crystal	space group	method	lowest Γ-point phonon frequency excluding acoustic modes (imaginary reported as negative) [cm^-1]
Sr2CuInO3Te	P4/nmm	MACE-MPA-0 (machine-learned potential)	-94.42